Calculated properties

IrSi2Ti (space group Pmc2_1, orthorhombic) | GGA-PBEsol | density of states within about 0.2 eV of the Fermi energy: 0.609 states/eV per atom
B19 IrMo (001), 19.2-Å-thick slab | r2SCAN meta-GGA | density of states within about 0.2 eV of the Fermi energy: 0.770 states/eV per atom
Pt2SSeTe2 (space group P3m1, trigonal), 2D sheet, 2 monolayers | GGA-PBEsol | density of states within about 0.2 eV of the Fermi energy: 0.299 states/eV per atom
Ir3Rh (100) (space group I4/mmm, tetragonal), 5.7-Å-thick slab | GGA-PBEsol | density of states within about 0.2 eV of the Fermi energy: 1.307 states/eV per atom
Ti4CN3 (space group R-3m), (11-20) surface, 4.5 Å film | DFT-LDA | density of states within about 0.2 eV of the Fermi energy: 0.447 states/eV per atom
TiNbP2 (space group Imm2), (100) surface, 6.6 Å film | rev-vdW-DF2 | density of states within about 0.2 eV of the Fermi energy: 0.982 states/eV per atom
AuPd, thin (11-20)-oriented layer, ≈7-Å-thick layer, film plane {110} in the underlying cubic frame, outermost Pd exchanged for Pt | GGA-PBEsol | density of states within about 0.2 eV of the Fermi energy: 0.961 states/eV per atom
CNb2S2 (space group R-3m, rhombohedral), 2D sheet, 2 monolayers | rev-vdW-DF2 | density of states within about 0.2 eV of the Fermi energy: 0.317 states/eV per atom
MnP-type palladium monosilicide (100) (space group Pnma, orthorhombic), 11.1-Å-thick slab | optB88-vdW | density of states within about 0.2 eV of the Fermi energy: 0.425 states/eV per atom
CoGeNiSi (001) (space group P2_1/m, monoclinic), 17.8-Å-thick slab | optB88-vdW | density of states within about 0.2 eV of the Fermi energy: 0.564 states/eV per atom
PtAl2 (platinum dialuminide) (space group I4/mcm, tetragonal), (100) surface plane, 9.1-Å-thick slab | r2SCAN meta-GGA (remark: doubtful) | density of states within about 0.2 eV of the Fermi energy: 0.409 states/eV per atom
NbC, (001) film, about 11 Å thick, with Ti for the outermost Nb | WC | density of states within about 0.2 eV of the Fermi energy: 0.419 states/eV per atom